Calculated properties

With PBEsol, we obtain for tetragonal Cl1 F1 Hg1 Tl2 in No. 119 an ω_max(Γ) of the simulation cell of 206.5 cm^-1.

Calculations on Nb6VAl in Cmmm with PBEsol yield a compression modulus of 175 GPa.

With r2SCAN, we obtain for ZrTiZn in P4/mmm a volume of 18 Å³/atom.

With HSE06, we obtain for hexagonal Co1 La1 Zn1 in No. 187 (fixed LaIrZn cell) (remark: doubtful: the cells may be in different spin or electronic states, so their differences needn't come from the stated change) a net magnetic moment μ of 0.5 μ_B/atom.

With PET-OMat-S (machine-learned potential), we obtain for Zr2RuZn in P4/mmm a G_Hill of 48.92 GPa, an isotropic Young's modulus in the Voigt–Reuss–Hill (VRH) scheme of 130.3 GPa, an elastic constant C11 of 208.2 GPa, an elastic constant C12 of 96.01 GPa, an elastic constant C13 of 99.66 GPa and an elastic constant C33 of 165.1 GPa.

With r2SCAN, we obtain for cubic Co1 Cr1 Fe1 Pb1 in No. 216 a net magnetic moment μ of 1.4 μ_B/atom.

Calculations on orthorhombic Al2 Ga3 In1 P6 in No. 21 with HSE06 yield a calculated lowest direct band-gap energy E_dir of 2.360 eV.

With HSE06+D3(BJ), we obtain for rhombohedral B1 Te1 in No. 166 a calculated band gap of 2.1 eV.